When gaseous InMe2(CF3) (name: dimethyl(trifluoromethyl)indium) is calculated with binary-encounter-Bethe (BEB) theory on Hartree-Fock orbitals with an ωB97M-V threshold (remark: not checked against measurements), the electron collisional ionisation rate coefficient in a Maxwellian plasma with kT_e = 2 eV is 2.1e-16 m³/s, the electron collisional ionisation rate coefficient in a Maxwellian plasma with kT_e = 3 eV is 1.8e-15 m³/s, the electron collisional ionisation rate coefficient in a Maxwellian plasma with kT_e = 5 eV is 1.3e-14 m³/s and the electron collisional ionisation rate coefficient in a Maxwellian plasma with kT_e = 10 eV is 7.5e-14 m³/s.
We ran binary-encounter-Bethe (BEB) theory on Hartree-Fock orbitals with an ωB97M-V threshold on gaseous YCl3(PH3) (name: trichloro(phosphine)yttrium) (remark: not checked against measurements; Hartree-Fock's electronic state may differ from DFT's) and found that its electron collisional ionisation rate coefficient in a Maxwellian plasma with kT_e = 2 eV is 3.5e-16 m³/s, its electron collisional ionisation rate coefficient in a Maxwellian plasma with kT_e = 3 eV is 3.4e-15 m³/s, its electron collisional ionisation rate coefficient in a Maxwellian plasma with kT_e = 5 eV is 2.4e-14 m³/s and its electron collisional ionisation rate coefficient in a Maxwellian plasma with kT_e = 10 eV is 1.3e-13 m³/s.
We ran binary-encounter-Bethe (BEB) theory on Hartree-Fock orbitals with an ωB97M-V threshold on gaseous ZnH(NEtMe) (name: (ethylmethylamido)hydridozinc) (remark: not checked against measurements) and found that its electron collisional ionisation rate coefficient in a Maxwellian plasma with kT_e = 2 eV is 5.9e-16 m³/s, its electron collisional ionisation rate coefficient in a Maxwellian plasma with kT_e = 3 eV is 3.5e-15 m³/s, its electron collisional ionisation rate coefficient in a Maxwellian plasma with kT_e = 5 eV is 1.9e-14 m³/s and its electron collisional ionisation rate coefficient in a Maxwellian plasma with kT_e = 10 eV is 9.5e-14 m³/s.
When gaseous NH2 (name: amino radical) is calculated with binary-encounter-Bethe (BEB) theory on Hartree-Fock orbitals with an ωB97M-V threshold (remark: not checked against measurements), the electron collisional ionisation rate coefficient in a Maxwellian plasma with kT_e = 2 eV is 2.2e-17 m³/s, the electron collisional ionisation rate coefficient in a Maxwellian plasma with kT_e = 3 eV is 2.6e-16 m³/s, the electron collisional ionisation rate coefficient in a Maxwellian plasma with kT_e = 5 eV is 2.2e-15 m³/s and the electron collisional ionisation rate coefficient in a Maxwellian plasma with kT_e = 10 eV is 1.4e-14 m³/s.